First-principles data

rev-vdW-DF2 predicts that the reaction Ru(acac)2(CO)2* + O* → Ru(acac)2(CO)* + CO2* on Ru(0001) precovered with 5.0 O per nm² (1.59 nm² cell, acac: acetylacetonate) (remark: this method missed its lab check on clean surfaces' barriers; the barrier may be too low, as DFT didn't follow the whole path; DFT didn't follow the whole path) has an activation barrier from the separately adsorbed reactants of 1.57 eV. r2SCAN+rVV10//rev-vdW-DF2 predicts that the reaction Ir(C2H4)2(Cp)* + O* → Ir(cyclo[CCHCHCHCH])(C2H4)2* + OH* on Ir(211) precovered with 7.7 O per nm² (cell cross-section 1.82 nm^2) (remark: the same calculation in rev-vdW-DF2 missed its lab check on clean surfaces' barriers; the barrier may be too high, as the path starts above the reactants' lowest state) has an activation barrier from the separately adsorbed reactants of 1.12 eV. optB88-vdW//rev-vdW-DF2 predicts that the reaction MoOF$_4$* + Si* → MoOF$_3$* + SiF* on Mo(110) precovered with 10.7 Si per nm² (cell cross-section 1.12 nm^2) (remark: the same calculation in rev-vdW-DF2 missed its lab check on clean surfaces' barriers; an adsorbed state may be short-lived; a lower path, on which other bonds change too, may exist; the barrier may be too low, as DFT didn't follow the whole path; DFT didn't follow the whole path) has an activation barrier from the separately adsorbed reactants of 0.54 eV. r2SCAN+rVV10//rev-vdW-DF2 gives the reaction Rh(chd)* + O* → Rh(cyclo[CH$_2$CHCHCHCHCH])* + OH* on Rh(100) (chd: 1,3-cyclohexadiene) (remark: the same calculation in rev-vdW-DF2 missed its lab check; a lower path, on which other bonds change too, may exist) an activation barrier from the separately adsorbed reactants of 1.08 eV.